Cd5ZnBr12 [C2/m]
functional: r2SCAN+rVV10 shifted to the HSE06 gap
refractive index at 589 nm normal to the ab plane: 2.03
n<sub>b</sub>(589 nm): 2.07
refractive index at 589 nm for light polarized along a: 2.07

SrSnSe3 [Pnma]
functional: r2SCAN+rVV10 shifted to the HSE06 gap
refractive index at 589 nm for light polarized along a: 3.58
n<sub>b</sub>(589 nm): 3.89
real part of the refractive index for E ∥ c at 589 nm: 3.42

monoclinic LiCuF<sub>4</sub> [C2/m, no. 12]
functional: r2SCAN shifted to the HSE06 gap
refractive index at 589 nm for light polarized at 34° to a: 1.43
principal index of refraction at λ = 589 nm with vibration direction 43° from c: 1.86
n<sub>b</sub>(589 nm): 1.86

tetragonal CuBe<sub>2</sub>GaS<sub>4</sub> [I-42m, no. 121]
functional: r2SCAN shifted to the HSE06 gap
real part of the refractive index at 589 nm with the electric field perpendicular to c: 2.48
real part of the refractive index for E ∥ c at 589 nm: 2.50

rhombohedral NaLi<sub>2</sub>AsF<sub>6</sub> [R3, no. 146]
functional: r2SCAN shifted to the HSE06 gap
real part of the refractive index at 589 nm with the electric field perpendicular to c: 1.57
real part of the refractive index for E ∥ c at 589 nm: 1.51

monoclinic MnV<sub>2</sub>Se<sub>4</sub> [C2/m, no. 12]
functional: r2SCAN shifted to the HSE06 gap
n<sub>b</sub>(589 nm): 3.05
refractive index at 589 nm for light polarized at 11° to a: 3.46
principal index of refraction at λ = 589 nm with vibration direction 37° from c: 4.08

orthorhombic RaZnOS [Cmcm, no. 63]
functional: r2SCAN shifted to the HSE06 gap
refractive index at 589 nm for light polarized along a: 2.31
n<sub>b</sub>(589 nm): 2.20
real part of the refractive index for E ∥ c at 589 nm: 2.13

tetragonal BaSrTi<sub>2</sub>N<sub>4</sub> [P4mm, no. 99]
functional: r2SCAN shifted to the HSE06 gap
real part of the refractive index at 589 nm with the electric field perpendicular to c: 2.96
real part of the refractive index for E ∥ c at 589 nm: 2.85

orthorhombic Ca<sub>2</sub>SnS<sub>4</sub> [Pbam, no. 55]
functional: r2SCAN shifted to the HSE06 gap
refractive index at 589 nm for light polarized along a: 2.59
n<sub>b</sub>(589 nm): 2.78
real part of the refractive index for E ∥ c at 589 nm: 2.63

C12H14CuN4O4 [Fdd2]
functional: r2SCAN+rVV10 shifted to the HSE06 gap
refractive index at 589 nm for light polarized along a: 1.70
n<sub>b</sub>(589 nm): 1.67
real part of the refractive index for E ∥ c at 589 nm: 1.63

orthorhombic germanium monosulfide [Fddd, no. 70]
functional: r2SCAN shifted to the HSE06 gap
refractive index at 589 nm for light polarized along a: 3.81
n<sub>b</sub>(589 nm): 3.84
real part of the refractive index for E ∥ c at 589 nm: 6.04
experiment: GeS (Pnma): refractive index = 3.5 (single crystal, 298 K, zero-frequency limit, electronic part only)

monoclinic K<sub>2</sub>AcNpSe<sub>4</sub> [P2/m, no. 10]
functional: r2SCAN+rVV10 shifted to the HSE06 gap
refractive index at 589 nm normal to the ab plane: 2.20
refractive index at 589 nm for light polarized along a: 2.49
n<sub>b</sub>(589 nm): 2.96